Pt in place of Co at the interface of CoSi2(001) on Si(001), sevenfold, 1.69×10¹⁴ per cm² by r²SCAN (remark: the contact is strongly strained; an idealized interface; this method failed its lab check) → energy relative to the main interface site (in place of Si, in the interior of Si) 2.19 eV, energy relative to the main interface site (in place of Co, in the first atomic layer of CoSi2) 0.00 eV, energy relative to the main interface site (in place of Co, in the third atomic layer of CoSi2) 0.26 eV, energy relative to the main interface site (in place of Co, in the interior of CoSi2) 0.43 eV
N_Si at the MoSi$_2$(001)/Si(110) interface, incorporated dose: 1.59x10^14 at/cm2 by r²SCAN (remark: another sort of site lies lower; the contact is strongly strained; a lone dopant may differ; an idealized interface; this method failed its lab check) → energy relative to the main interface site (as an interstitial, in the interior of Si) 1.59 eV, energy relative to the main interface site (in place of Si, in the interior of Si) 1.83 eV, energy relative to the main interface site (in place of Si, in the fifth atomic layer of Si) 1.78 eV, energy relative to the main interface site (in place of Si, in the second atomic layer of Si) 0.00 eV, energy relative to the main interface site (in place of Si, in the first atomic layer of Si) 0.22 eV, energy relative to the main interface site (as an interstitial, in the interface) -0.65 eV
Te_Si at the MoSi$_2$(110)/Si(001) interface, incorporated dose: 1.12x10^14 at/cm2 by HSE06 (remark: an idealized interface; the same calculation in r2SCAN failed its lab check) → energy relative to the main interface site (in place of Si, in the interior of Si) 2.24 eV, energy relative to the main interface site (in place of Si, in the third atomic layer of Si) 0.00 eV, energy relative to the main interface site (in place of Si, in the interior of MoSi2) 3.10 eV
Al in place of Si at the interface of PtSi(110) on Si(111), 1.3×10¹⁴ per cm² by r²SCAN (remark: an idealized interface; this method failed its lab check) → energy relative to the main interface site (in place of Si, in the interior of Si) 1.93 eV, energy relative to the main interface site (in place of Si, in the sixth atomic layer of Si) 1.84 eV, energy relative to the main interface site (in place of Si, in the third atomic layer of Si) 1.63 eV, energy relative to the main interface site (in place of Si, in the first atomic layer of Si) 1.12 eV, energy relative to the main interface site (in place of Si, in the first atomic layer of PtSi) 0.13 eV, energy relative to the main interface site (in place of Si, in the third atomic layer of PtSi) 0.00 eV
Ga incorporated on Ge or Si sites at the boundary between the Ge layer and the underlying Si(001), incorporated dose: 1.69x10^14 at/cm2 by HSE06 → energy relative to the main interface site (in place of Si, in the interior of Si) 0.58 eV, energy relative to the main interface site (in place of Ge, in the first atomic layer of Ge) 0.13 eV, energy relative to the main interface site (in place of Ge, in the second atomic layer of Ge) 0.00 eV, energy relative to the main interface site (in place of Ge, in the interior of Ge) -0.11 eV
Se incorporated on Ge or Si sites at the boundary between the Si$_{0.75}$Ge$_{0.25}$ layer and the underlying Si(110), incorporated dose: 1.19x10^14 at/cm2 by r²SCAN (remark: the alloy is an ordered stand-in) → energy relative to the main interface site (in place of Ge, in the second atomic layer of Si0.75Ge0.25) 0.00 eV, energy relative to the main interface site (in place of Ge, in the interior of Si0.75Ge0.25) -0.02 eV
Al(001)/GaAs(001) interface with As termination and Be on the Ga site, incorporated dose: 1.56x10^14 at/cm2 by r²SCAN (remark: an idealized interface; this method failed its lab check on Si and Ge) → energy relative to the main interface site (in place of Ga, in the interior of GaAs) 0.40 eV, energy relative to the main interface site (in place of Ga, in the sixth atomic layer of GaAs) 0.27 eV, energy relative to the main interface site (in place of Ga, in the fourth atomic layer of GaAs) 0.14 eV, energy relative to the main interface site (in place of Ga, in the second atomic layer of GaAs) 0.00 eV
B incorporated on Ge or Si sites at the boundary between the Si$_{0.75}$Ge$_{0.25}$ layer and the underlying Si(001), incorporated dose: 1.69x10^14 at/cm2 by HSE06 (remark: the alloy is an ordered stand-in) → energy relative to the main interface site (in place of Si, in the interior of Si) 0.11 eV, energy relative to the main interface site (in place of Si, in the first atomic layer of Si) 0.04 eV, energy relative to the main interface site (in place of Si, in the second atomic layer of Si0.75Ge0.25) 0.00 eV, energy relative to the main interface site (in place of Si, in the interior of Si0.75Ge0.25) -0.03 eV
S_Si at the TiSi(010)/Si(110) interface, incorporated dose: 1.59x10^14 at/cm2 by r²SCAN (remark: the contact is strongly strained; an idealized interface; this method failed its lab check) → energy relative to the main interface site (in place of Si, in the interior of Si) 2.40 eV, energy relative to the main interface site (as an interstitial, in the interior of Si) 2.32 eV, energy relative to the main interface site (in place of Si, in the fifth atomic layer of Si) 2.33 eV, energy relative to the main interface site (in place of Si, in the third atomic layer of Si) 1.77 eV, energy relative to the main interface site (in place of Si, in the first atomic layer of Si) 0.00 eV, energy relative to the main interface site (in place of Si, in the second atomic layer of TiSi) 0.40 eV
Cl_i at the NiSi$_{0.5}$Ge$_{0.5}$(010)/Si$_{0.5}$Ge$_{0.5}$(001) interface, incorporated dose: 1.62x10^14 at/cm2 by r²SCAN (remark: a lone dopant may differ; an idealized interface; this method failed its lab check) → energy relative to the main interface site (as an interstitial, in the interior of Si0.5Ge0.5) 1.63 eV, energy relative to the main interface site (as an interstitial, in the interface) 0.00 eV, energy relative to the main interface site (as an interstitial, in the interior of NiSi0.5Ge0.5) 2.78 eV
interstitial copper at the interface of Si$_{0.5}$Ge$_{0.5}$ grown on (001)-oriented germanium, incorporated dose: 1.55x10^14 at/cm2 by r²SCAN (remark: another sort of site lies lower; the alloy is an ordered stand-in) → energy relative to the main interface site (as an interstitial, in the interior of Ge) 0.39 eV, energy relative to the main interface site (in place of Ge, in the interior of Ge) -0.16 eV, energy relative to the main interface site (in place of Ge, in the second atomic layer of Ge) -0.08 eV, energy relative to the main interface site (as an interstitial, in the interface) 0.00 eV, energy relative to the main interface site (as an interstitial, in the interior of Si0.5Ge0.5) -0.02 eV
Sn substituting for Ge or Si at the interface between Si$_{0.5}$Ge$_{0.5}$ and the Ge(001) substrate, incorporated dose: 1.55x10^14 at/cm2 by HSE06 (remark: the alloy is an ordered stand-in) → energy relative to the main interface site (in place of Ge, in the interior of Ge) 0.02 eV, energy relative to the main interface site (in place of Ge, in the third atomic layer of Ge) 0.01 eV, energy relative to the main interface site (in place of Ge, in the second atomic layer of Ge) 0.00 eV, energy relative to the main interface site (in place of Si, in the interior of Si0.5Ge0.5) 0.02 eV
NiSi(100)/Si(111) junction with Y replacing Ni at the interface, incorporated dose: 1.3x10^14 at/cm2 by r²SCAN (remark: another sort of site lies lower; the contact is strongly strained; a lone dopant may differ; an idealized interface; this method failed its lab check) → energy relative to the main interface site (in place of Si, in the interior of Si) 2.47 eV, energy relative to the main interface site (in place of Ni, in the first atomic layer of NiSi) 0.34 eV, energy relative to the main interface site (in place of Si, in the second atomic layer of NiSi) -0.68 eV, energy relative to the main interface site (in place of Si, in the third atomic layer of NiSi) -0.75 eV, energy relative to the main interface site (in place of Ni, in the fourth atomic layer of NiSi) 0.00 eV, energy relative to the main interface site (in place of Ni, in the interior of NiSi) 1.96 eV
P occupying the Si site at the junction of C49 TiSi$_2$(131) with Si(111), incorporated dose: 1.3x10^14 at/cm2 by r²SCAN (remark: an idealized interface; this method failed its lab check) → energy relative to the main interface site (in place of Si, in the interior of Si) 1.23 eV, energy relative to the main interface site (in place of Si, in the sixth atomic layer of Si) 1.01 eV, energy relative to the main interface site (in place of Si, in the third atomic layer of Si) 0.60 eV, energy relative to the main interface site (in place of Si, in the first atomic layer of Si) 0.00 eV, energy relative to the main interface site (in place of Si, in the first atomic layer of C49-TiSi2) 0.30 eV, energy relative to the main interface site (in place of Si, in the interior of C49-TiSi2) 0.93 eV
Sn_Si at the Sc$_3$Si$_5$(11$\bar{2}$0)/Si(001) interface, incorporated dose: 1.12x10^14 at/cm2 by r²SCAN (remark: an idealized interface; this method failed its lab check) → energy relative to the main interface site (in place of Si, in the interior of Si) 0.65 eV, energy relative to the main interface site (in place of Si, in the seventh atomic layer of Si) 0.58 eV, energy relative to the main interface site (in place of Si, in the third atomic layer of Si) 0.52 eV, energy relative to the main interface site (in place of Si, in the first atomic layer of Si) 0.00 eV, energy relative to the main interface site (in place of Si, in the first atomic layer of Sc3Si5) 0.25 eV, energy relative to the main interface site (in place of Si, in the interior of Sc3Si5) 0.45 eV
In incorporated on Ge or Si sites at the boundary between the Si$_{0.75}$Ge$_{0.25}$ layer and the underlying Si(110), incorporated dose: 1.19x10^14 at/cm2 by HSE06 (remark: the alloy is an ordered stand-in) → energy relative to the main interface site (in place of Si, in the interior of Si) 0.13 eV, energy relative to the main interface site (in place of Si, in the first atomic layer of Si0.75Ge0.25) 0.01 eV, energy relative to the main interface site (in place of Si, in the second atomic layer of Si0.75Ge0.25) 0.00 eV, energy relative to the main interface site (in place of Si, in the interior of Si0.75Ge0.25) -0.02 eV
interfacial Sc occupying Al or Ga lattice sites in the Al$_{0.25}$Ga$_{0.75}$N/GaN(0001) heterostructure, incorporated dose: 2.85x10^14 at/cm2 by r²SCAN → energy relative to the main interface site (in place of Al, in the interior of Al0.25Ga0.75N) 0.09 eV
Zn incorporated on Ge or Si sites at the boundary between the Si$_{0.75}$Ge$_{0.25}$ layer and the underlying Si(110), incorporated dose: 1.19x10^14 at/cm2 by HSE06 (remark: the alloy is an ordered stand-in) → energy relative to the main interface site (in place of Si, in the interior of Si) 0.27 eV, energy relative to the main interface site (in place of Si, in the second atomic layer of Si0.75Ge0.25) 0.00 eV, energy relative to the main interface site (in place of Si, in the interior of Si0.75Ge0.25) -0.04 eV
F_i at the NiSi$_{0.5}$Ge$_{0.5}$(010)/Si$_{0.5}$Ge$_{0.5}$(001) interface, incorporated dose: 1.62x10^14 at/cm2 by r²SCAN (remark: another sort of site lies lower; a nearly equal site gives another shift; a lone dopant may differ; an idealized interface; this method failed its lab check) → energy relative to the main interface site (as an interstitial, in the interior of Si0.5Ge0.5) 1.15 eV, energy relative to the main interface site (as an interstitial, in the interface) 0.00 eV, energy relative to the main interface site (in place of Si, in the first atomic layer of NiSi0.5Ge0.5) -0.08 eV, energy relative to the main interface site (as an interstitial, in the interior of NiSi0.5Ge0.5) 2.14 eV, energy relative to the main interface site (in place of Ni, in the interior of NiSi0.5Ge0.5) 1.38 eV
Te incorporated on Ge or Si sites at the boundary between the Si$_{0.5}$Ge$_{0.5}$ layer and the underlying Si(110), incorporated dose: 1.19x10^14 at/cm2 by HSE06 (remark: the alloy is an ordered stand-in) → energy relative to the main interface site (in place of Si, in the interior of Si) 0.04 eV, energy relative to the main interface site (in place of Ge, in the first atomic layer of Si0.5Ge0.5) 0.00 eV, energy relative to the main interface site (in place of Ge, in the second atomic layer of Si0.5Ge0.5) 0.02 eV, energy relative to the main interface site (in place of Ge, in the interior of Si0.5Ge0.5) -0.01 eV
Ge_Si at the TiSi(001)/Si(111) interface, incorporated dose: 1.95x10^14 at/cm2 by r²SCAN (remark: the contact is strongly strained; an idealized interface; this method failed its lab check) → energy relative to the main interface site (in place of Si, in the interior of Si) 0.09 eV, energy relative to the main interface site (in place of Si, in the sixth atomic layer of Si) 0.09 eV, energy relative to the main interface site (in place of Si, in the third atomic layer of Si) 0.09 eV, energy relative to the main interface site (in place of Si, in the second atomic layer of Si) 0.09 eV, energy relative to the main interface site (in place of Si, in the first atomic layer of Si) 0.00 eV, energy relative to the main interface site (in place of Si, in the first atomic layer of TiSi) 0.02 eV
interstitial chlorine at the interface of GaAs grown on (001)-oriented germanium, incorporated dose: 1.55x10^14 at/cm2 by r²SCAN (remark: another sort of site lies lower) → energy relative to the main interface site (as an interstitial, in the interior of Ge) 0.19 eV, energy relative to the main interface site (as an interstitial, in the interface) 0.00 eV
As_Si at the Ti$_5$Si$_3$(0001)/Si(111) interface, incorporated dose: 1.95x10^14 at/cm2 by r²SCAN (remark: another sort of site lies lower; the contact is strongly strained; an idealized interface; this method failed its lab check) → energy relative to the main interface site (in place of Si, in the second atomic layer of Ti5Si3) 0.00 eV, energy relative to the main interface site (in place of Si, in the third atomic layer of Ti5Si3) 0.24 eV, energy relative to the main interface site (as an interstitial, in the interface) -0.50 eV, energy relative to the main interface site (as an interstitial, in the interior of Ti5Si3) -1.19 eV, energy relative to the main interface site (in place of Si, in the interior of Ti5Si3) 0.19 eV
Ge(001)/NiGe(001) heterointerface with Ga atoms occupying Ge sites, incorporated dose: 1.03x10^14 at/cm2 by r²SCAN (remark: the contact is strongly strained; an idealized interface; this method failed its lab check) → energy relative to the main interface site (in place of Ge, in the interior of NiGe) 0.21 eV
Al_Si at the MoSi$_2$(001)/Si(110) interface, incorporated dose: 1.59x10^14 at/cm2 by r²SCAN (remark: the contact is strongly strained; an idealized interface; this method failed its lab check) → energy relative to the main interface site (in place of Si, in the interior of Si) 1.47 eV, energy relative to the main interface site (in place of Si, in the fifth atomic layer of Si) 1.36 eV, energy relative to the main interface site (in place of Si, in the second atomic layer of Si) 0.95 eV, energy relative to the main interface site (in place of Si, in the first atomic layer of Si) 0.19 eV, energy relative to the main interface site (in place of Si, in the first atomic layer of MoSi2) 0.00 eV, energy relative to the main interface site (in place of Si, in the third atomic layer of MoSi2) 0.50 eV
Ga_Si at the NiSi(101)/Si(111) interface, incorporated dose: 1.95x10^14 at/cm2 by HSE06 (remark: an idealized interface; the same calculation in r2SCAN failed its lab check) → energy relative to the main interface site (in place of Si, in the interior of Si) 1.22 eV, energy relative to the main interface site (in place of Si, in the third atomic layer of Si) 0.93 eV, energy relative to the main interface site (in place of Si, in the first atomic layer of NiSi) 0.00 eV, energy relative to the main interface site (in place of Si, in the interior of NiSi) 0.39 eV
P in place of Si at the interface of TiSi(010) on Si(110), 1.59×10¹⁴ per cm² by r²SCAN (remark: the contact is strongly strained; an idealized interface; this method failed its lab check) → energy relative to the main interface site (in place of Si, in the interior of TiSi) 0.12 eV
Pb substituting for Ge or Si at the interface between Si$_{0.5}$Ge$_{0.5}$ and the Ge(001) substrate, incorporated dose: 1.55x10^14 at/cm2 by r²SCAN (remark: the alloy is an ordered stand-in) → energy relative to the main interface site (in place of Ge, in the interior of Ge) 0.02 eV, energy relative to the main interface site (in place of Ge, in the sixth atomic layer of Ge) 0.02 eV, energy relative to the main interface site (in place of Ge, in the third atomic layer of Ge) 0.01 eV, energy relative to the main interface site (in place of Ge, in the second atomic layer of Ge) 0.00 eV, energy relative to the main interface site (in place of Ge, in the first atomic layer of Ge) 0.03 eV, energy relative to the main interface site (in place of Ge, in the first atomic layer of Si0.5Ge0.5) 0.02 eV
C substituting for Ge or Si at the interface between Si$_{0.5}$Ge$_{0.5}$ and the Ge(001) substrate, incorporated dose: 1.55x10^14 at/cm2 by r²SCAN (remark: the alloy is an ordered stand-in) → energy relative to the main interface site (in place of Ge, in the interior of Ge) 0.22 eV, energy relative to the main interface site (in place of Ge, in the sixth atomic layer of Ge) 0.22 eV, energy relative to the main interface site (in place of Ge, in the third atomic layer of Ge) 0.20 eV, energy relative to the main interface site (in place of Ge, in the first atomic layer of Ge) 0.07 eV, energy relative to the main interface site (in place of Si, in the first atomic layer of Si0.5Ge0.5) 0.12 eV, energy relative to the main interface site (in place of Ge, in the second atomic layer of Si0.5Ge0.5) 0.07 eV
La in place of Ti at the interface of C49-TiSi2(010) on Si(001), 1.69×10¹⁴ per cm² by HSE06 (remark: the contact is strongly strained; a lone dopant may differ; an idealized interface; the same calculation in r2SCAN failed its lab check) → energy relative to the main interface site (in place of Ti, in the second atomic layer of C49-TiSi2) 0.00 eV, energy relative to the main interface site (in place of Ti, in the interior of C49-TiSi2) 3.51 eV
interfacial Si occupying Al or Ga lattice sites in the Al$_{0.25}$Ga$_{0.75}$As/GaAs(001) heterostructure, incorporated dose: 1.56x10^14 at/cm2 by r²SCAN → energy relative to the main interface site (in place of Ga, in the interior of Al0.25Ga0.75As) 0.00 eV, energy relative to the main interface site (in place of Al, in the interior of Al0.25Ga0.75As) 0.01 eV
interfacial Fe occupying Al or Ga lattice sites in the Al$_{0.5}$Ga$_{0.5}$As/GaAs(001) heterostructure, incorporated dose: 1.56x10^14 at/cm2 by r²SCAN → energy relative to the main interface site (in place of Ga, in the interior of GaAs) 0.00 eV, energy relative to the main interface site (in place of Ga, in the eighth atomic layer of GaAs) 0.00 eV, energy relative to the main interface site (in place of Ga, in the fourth atomic layer of GaAs) 0.00 eV, energy relative to the main interface site (in place of Ga, in the second atomic layer of GaAs) 0.01 eV, energy relative to the main interface site (in place of Al, in the first atomic layer of Al0.5Ga0.5As) 0.01 eV, energy relative to the main interface site (in place of Ga, in the first atomic layer of Al0.5Ga0.5As) 0.00 eV